Calculated properties

gaseous V(O)H3, name: trihydridooxovanadium by ωB97M-V without VV10//ωB97X-D3(BJ) => dipole moment 1.88 D